Calculated properties

DFT-PBE gives Ba$_2$SrIrO$_6$ [#12] an E$_f$ of -2.1 eV atom⁻¹.